Simulation summary

| Formula | Symmetry | System | Theory | Remark | Result |
|---|---|---|---|---|---|
| FeCd$_2$Ag | P4/mmm | +1% biaxial strain parallel to (001) | r2SCAN-L | - | electronic density of states near the Fermi level (within about 0.2 eV) 0.539 states/eV per atom; mean Fermi speed 5.433 10⁵ m/s; spin polarization around the Fermi energy -41.23 %; highest spin magnetic moment among all atomic sites 2.787 μB; mean in-plane stress σ$_∥$ (positive = tensile) 0.730 GPa |
| HfTiInAl | P4mm | - | MS2 | - | electronic density of states near the Fermi level (within about 0.2 eV) 0.767 states/eV per atom; mean Fermi speed 3.410 10⁵ m/s |
| NbVW2 | P4/mmm | - | hybrid DFT (HSE06) | - | electronic density of states near the Fermi level (within about 0.2 eV) 0.650 states/eV per atom; mean Fermi speed 6.768 10⁵ m/s |
| ZrCuGa2 | P4/nmm | - | DFT (r2SCAN) | - | electronic density of states near the Fermi level (within about 0.2 eV) 0.321 states/eV per atom |
| RuRh$_2$Pt | I-4m2 | - | hybrid DFT (HSE06) | - | electronic density of states near the Fermi level (within about 0.2 eV) 0.906 states/eV per atom; mean Fermi speed 5.713 10⁵ m/s |
| MgGa | R-3m | - | LDA (VWN) | - | electronic density of states near the Fermi level (within about 0.2 eV) 0.364 states/eV per atom; mean Fermi speed 11.71 10⁵ m/s; unscreened plasma energy averaged over polarisation directions 9.175 eV; Drude plasma frequency for light polarized in the basal plane 9.492 eV; Drude plasma frequency for light polarized along c 8.504 eV; directionally averaged resistivity–mean free path product 7.658 10⁻¹⁶ Ω m² |
| Ta$_2$Pb | Cmcm | - | hybrid DFT (HSE06) | - | electronic density of states near the Fermi level (within about 0.2 eV) 0.343 states/eV per atom; arithmetic mean of the Voigt and Reuss shear moduli 76.99 GPa; aggregate Young's modulus Y (VRH) 200.6 GPa; ν$_{VRH}$ 0.303; longitudinal wave speed c$_L$ in a polycrystal 4.106 km/s; transverse elastic wave velocity in the polycrystal 2.184 km/s |
| Ti$_2$BC | Amm2 | - | hybrid DFT (HSE06) | - | electronic density of states near the Fermi level (within about 0.2 eV) 0.270 states/eV per atom; mean Fermi speed 5.552 10⁵ m/s; arithmetic mean of the Voigt and Reuss shear moduli 231.9 GPa; aggregate Young's modulus Y (VRH) 535.8 GPa; ν$_{VRH}$ 0.155; longitudinal wave speed c$_L$ in a polycrystal 10.57 km/s |
| SrPdSb | P-6m2 | - | DFT (LDA) | - | electronic density of states near the Fermi level (within about 0.2 eV) 0.501 states/eV per atom; mean Fermi speed 5.877 10⁵ m/s |
| Heusler FeCo$_2$Ga | - | +2.4% biaxial strain parallel to (001) | mBEEF | - | electronic density of states near the Fermi level (within about 0.2 eV) 0.430 states/eV per atom; mean Fermi speed 4.337 10⁵ m/s; spin polarization around the Fermi energy -7.38 %; highest spin magnetic moment among all atomic sites 2.881 μB; strain-induced change in total energy 11.47 meV per atom; mean in-plane stress σ$_∥$ (positive = tensile) 5.977 GPa |
| TiTaHfAl5 | P4/mmm | - | hybrid DFT (HSE06) | - | electronic density of states near the Fermi level (within about 0.2 eV) 0.338 states/eV per atom; arithmetic mean of the Voigt and Reuss shear moduli 87.37 GPa; aggregate Young's modulus Y (VRH) 212.1 GPa; stiffness matrix element C11 205.5 GPa; stiffness matrix element C12 113.8 GPa; stiffness matrix element C13 59.98 GPa |
| LaScCuSi$_2$ | I-4m2 | - | HSE12s+SOC | - | electronic density of states near the Fermi level (within about 0.2 eV) 0.448 states/eV per atom |
| VFeCoGa | F-43m | -1.6% biaxial strain in the (001) plane | SCAN | - | electronic density of states near the Fermi level (within about 0.2 eV) 0.523 states/eV per atom; mean Fermi speed 1.890 10⁵ m/s; spin polarization around the Fermi energy 86.47 %; highest spin magnetic moment among all atomic sites 0.889 μB |
| TaW$_2$MoP$_4$ | P-6m2 | - | r2SCAN+SOC | - | electronic density of states near the Fermi level (within about 0.2 eV) 0.390 states/eV per atom |
| LaCoNiAs2 | I-4m2 | -1% uniaxial strain along [001] | DFT (r2SCAN) | doubtful: it relaxed to a cell whose proportions differ from the given one's by over 8% | electronic density of states near the Fermi level (within about 0.2 eV) 0.444 states/eV per atom; spin polarization around the Fermi energy -0.06 %; highest spin magnetic moment among all atomic sites 1.417 μB; strain-induced change in total energy 0.291 meV per atom; tension-positive uniaxial stress -0.590 GPa |
| CoPd$_5$ | P-62m | +2.25% biaxial strain parallel to (10-10) | MS-B86bl | doubtful: the cells may be in different spin or electronic states, so their differences needn't come from the stated change | electronic density of states near the Fermi level (within about 0.2 eV) 1.345 states/eV per atom; spin polarization around the Fermi energy -65.47 %; highest spin magnetic moment among all atomic sites 2.311 μB |